Simulation summary

* Er2Mn3Ge5 (Ibam): PBE mean atomic volume 17 Å3/atom
* Cs2PbF6 (Fm-3m): PBE+D3(BJ) ΔHf -2.4 eV per atom